BiPd (Pm-3m)
functional: revPBE
remark: doubtful: it includes the strain energy of another functional's geometry
energy relative to the Cmc21 structure: 54.61 meV/atom

Ge2N2O (Imm2)
functional: DFT-PBEsol
remark: doubtful: it includes the strain energy of another functional's geometry
energy relative to the Cmc21 structure: 24.92 meV/atom